## TiSe$_{3}$ (space group Cmcm), biaxial ε$_{∥}$ = -2.4%, (010) plane
r2SCAN+D3(BJ) results
atomic volume: 21.0 Å³/atom

## WGeO$_{4}$ (space group Pnna), biaxial ε$_{∥}$ = -1%, (001) plane
r²SCAN results
conduction-band effective mass: 1.67 m₀

## V$_{2}$Rh$_{2}$In (space group I4/mmm)
HSE06 results
E$_{f}$: -0.54 eV atom⁻¹

## Ba2CoZnN (space group P4/mmm)
SCAN+rVV10 results
atomic volume: 23.3 Å³/atom

## KSmS$_{2}$ (space group R-3m)
r²SCAN results
N(E) within ~0.2 eV of E$_{F}$: 0.669 states/eV per atom
Fermi-surface average of v$_{F}$: 0.563 10⁵ m/s
DOS spin polarization near E$_{F}$: 100 %
maximum atom-resolved spin moment: 5.153 Bohr magnetons

## ZnSe (space group R3m), +1% biaxial strain in the (0001) plane
GGA-PBEsol results
hole effective mass (harmonic mean over directions): 0.238 m₀
energy relative to the unstrained structure: 1.631 meV per atom
mean in-plane normal stress in the tension-positive convention: 1.290 GPa
observed: unstrained ZnSe (zincblende, F-43m): hole mass = 0.6 m_e (300 K)

## Ti$_{2}$InN MAX phase
GGA-PBEsol results
atomic volume: 14.0 Å³/atom

## PtCuO2 (space group P2/m)
SevenNet-l3i5 (machine-learned potential) results
lowest zone-centre optic mode frequency (negative when imaginary): 70.17 cm⁻¹

## LaAuO$_{2}$ (space group Pnnm), biaxially strained by +1.5% in the (010) plane, cell otherwise fixed
GGA-PBEsol results
energy relative to the unstrained structure: 4.587 meV per atom
mean in-plane normal stress in the tension-positive convention: 2.943 GPa

## Ta$_{3}$MoW$_{2}$C$_{3}$ (space group P3m1)
BEEF-vdW results
E$_{f}$: -0.36 eV atom⁻¹

## MnPtNiGa (space group F-43m), external pressure of 4 GPa
GGA-PBEsol results
unit-cell parameter a: 5.911 angstrom
mass density: 12.17 g/cm^3
mean nearest-neighbour distance: 2.560 angstrom
minimum distance from Ni to its nearest neighbors: 2.560 angstrom
maximum distance from Ni to its first-shell neighbors: 2.560 angstrom
ΔV/V$_{0}$: -1.992 %

## K$_{2}$ZrTaS$_{6}$ (space group Fm-3m)
GGA-PBEsol results
lowest zone-centre optic mode frequency (negative when imaginary): -57.49 cm⁻¹